| compound | system | functional | remark | result |
|---|---|---|---|---|
| amorphous Al2O3 on β-Ga2O3(-201) | model's 56 O atoms bonded to three Ga in the β-Ga2O3 in a stack | PBEsol on HSE06 geometries | atoms' shifts narrowly missed their lab check; one small model of the interface; the glass has partly ordered | mean initial-state O 1s binding-energy shift (relative to the mean line inside the β-Ga2O3) -0.15 eV; lowest initial-state O 1s binding-energy shift (relative to the mean line inside the β-Ga2O3) -0.46 eV; highest initial-state O 1s binding-energy shift (relative to the mean line inside the β-Ga2O3) 0.14 eV |
| amorphous 3:2:1 indium-gallium-zinc oxide | 11 O atoms (those within 4 Å of the defect) at an O vacancy (charge 0; the missing O was bonded to 3 In and 1 Ga; nearest metals Ga at 1.4 Å, In at 1.8 Å, In at 2.3 Å, In at 2.9 Å and Ga at 3.7 Å) | r2SCAN | not checked against measurements; a learned potential made the glass; the structure isn't a minimum in HSE06 | mean initial-state O 1s binding-energy shift (relative to the same atoms without the defect) -0.08 eV |
| amorphous In-Ga-Zn oxide (In:Ga:Zn = 1:2:1) | 12 non-hydroxyl O atoms (those within 4 Å of the defect) at interstitial H (charge -1; as a hydroxyl; nearest metals Zn at 2.4 Å, Ga at 2.5 Å, Zn at 2.6 Å, Ga at 2.7 Å and Zn at 2.7 Å) | r2SCAN | not checked against measurements; a learned potential made the glass; it may ionize in a larger cell; metals trap two of the electrons, and in HSE06 such forms are almost never as stable as charge +1; without the cell's charged background, about 0.2 eV higher per unit of positive charge | mean initial-state O 1s binding-energy shift (relative to the same atoms without the defect) -0.06 eV |
| monoclinic HfO2(010) slab contacted on both sides by TiN(001) | model's 11 O atoms bonded to three Hf and one Ti in the monoclinic HfO2(010) in a stack | PBEsol on r²SCAN geometries | atoms' shifts narrowly missed their lab check; one small model of the interface; the stack has a lower, rebuilt form; the shift's zero is unsure by a few tenths of an eV | mean initial-state O 1s binding-energy shift (relative to the mean line 3 to 5.5 Å from the metal in the monoclinic HfO2(010)) 0.35 eV; lowest initial-state O 1s binding-energy shift (relative to the mean line 3 to 5.5 Å from the metal in the monoclinic HfO2(010)) -0.02 eV; highest initial-state O 1s binding-energy shift (relative to the mean line 3 to 5.5 Å from the metal in the monoclinic HfO2(010)) 0.74 eV |
| amorphous InGaZnO4 with a low mass density of 5.24 g cm⁻³ | 15 O atoms (those within 4 Å of the defect) at an O vacancy holding one H (charge -1; as H on metal; the missing O was bonded to 2 In and 2 Zn; nearest metals In at 1.5 Å, In at 2.1 Å, Zn at 2.5 Å, Zn at 2.6 Å and Ga at 3.9 Å) | r2SCAN | not checked against measurements; a learned potential made the glass; metals trap two of the electrons, and in HSE06 such forms are almost never as stable as charge +1; without the cell's charged background, about 0.2 eV higher per unit of positive charge | mean initial-state O 1s binding-energy shift (relative to the same atoms without the defect) -0.19 eV |
| amorphous oxide of Ga and Zn in the atomic ratio 5:1 | 12 O atoms (those within 4 Å of the defect) at an O vacancy holding one H (charge +1; as H on metal; the missing O was bonded to 2 Ga and 2 Zn; nearest metals Ga at 1.9 Å, Zn at 2.0 Å, Zn at 2.3 Å, Ga at 2.4 Å and Ga at 3.2 Å) | r2SCAN | not checked against measurements; a learned potential made the glass; without the cell's charged background, about 0.2 eV higher per unit of positive charge | mean initial-state O 1s binding-energy shift (relative to the same atoms without the defect) 0.21 eV |
| amorphous 4:2:3 indium-gallium-zinc oxide | 12 non-hydroxyl O atoms (those within 4 Å of the defect) at interstitial H (charge +1; as a hydroxyl; nearest metals Zn at 2.2 Å, Zn at 2.6 Å, In at 2.6 Å, In at 2.7 Å and In at 2.8 Å) | r2SCAN | not checked against measurements; a learned potential made the glass; without the cell's charged background, about 0.2 eV higher per unit of positive charge | mean initial-state O 1s binding-energy shift (relative to the same atoms without the defect) 0.11 eV |
| amorphous In-Ga-Zn oxide (In:Ga:Zn = 1:1:2) | 13 O atoms (those within 4 Å of the defect) at an O vacancy holding one H (charge -1; as H on metal; the missing O was bonded to 1 In, 1 Ga and 2 Zn; nearest metals Zn at 2.1 Å, In at 2.3 Å, Zn at 2.3 Å, Ga at 2.5 Å and Ga at 3.4 Å) | r2SCAN | not checked against measurements; a learned potential made the glass; metals trap two of the electrons, and in HSE06 such forms are almost never as stable as charge +1; includes a lasting rearrangement of the glass; without the cell's charged background, about 0.2 eV higher per unit of positive charge | mean initial-state O 1s binding-energy shift (relative to the same atoms without the defect) -0.19 eV |
| amorphous oxide of In and Zn in the atomic ratio 1:1 | 12 O atoms (those within 4 Å of the defect) at an O vacancy (charge 0; the missing O was bonded to 3 In and 1 Zn; nearest metals Zn at 1.8 Å, In at 2.0 Å, In at 2.5 Å, In at 2.7 Å and Zn at 2.8 Å) | r2SCAN | not checked against measurements; a learned potential made the glass | mean initial-state O 1s binding-energy shift (relative to the same atoms without the defect) 0.03 eV |
| orthorhombic Hf0.5Zr0.5O2(100) on amorphous Al2O3 | model's 19 O atoms bonded to two Hf and one Zr in the orthorhombic Hf0.5Zr0.5O2 in a stack | PBEsol on HSE06 geometries | atoms' shifts narrowly missed their lab check; one small model of the interface; the alloy is an ordered stand-in | mean initial-state O 1s binding-energy shift (relative to the mean line inside the orthorhombic Hf0.5Zr0.5O2) -0.13 eV; lowest initial-state O 1s binding-energy shift (relative to the mean line inside the orthorhombic Hf0.5Zr0.5O2) -0.31 eV; highest initial-state O 1s binding-energy shift (relative to the mean line inside the orthorhombic Hf0.5Zr0.5O2) 0.15 eV |
| amorphous In-Ga-Zn oxide (In:Ga:Zn = 3:1:1) | 10 non-hydroxyl O atoms (those within 4 Å of the defect) at interstitial H (charge +1; as a hydroxyl; nearest metals Ga at 2.4 Å, Zn at 2.7 Å, Zn at 2.8 Å, Zn at 2.9 Å and Ga at 3.0 Å) | r2SCAN | not checked against measurements; a learned potential made the glass; without the cell's charged background, about 0.2 eV higher per unit of positive charge | mean initial-state O 1s binding-energy shift (relative to the same atoms without the defect) 0.14 eV |
| Al-doped HfO2/SiO2 on Si(001) | model's 5 O atoms bonded to two Hf and one Si in the amorphous HfO2 in a stack | PBEsol on HSE06 geometries | atoms' shifts narrowly missed their lab check; one small model of the interface; includes this model's interface dipole | mean initial-state O 1s binding-energy shift (relative to the mean line inside the amorphous SiO2 on the channel's upper face) 0.75 eV; lowest initial-state O 1s binding-energy shift (relative to the mean line inside the amorphous SiO2 on the channel's upper face) 0.54 eV; highest initial-state O 1s binding-energy shift (relative to the mean line inside the amorphous SiO2 on the channel's upper face) 0.96 eV |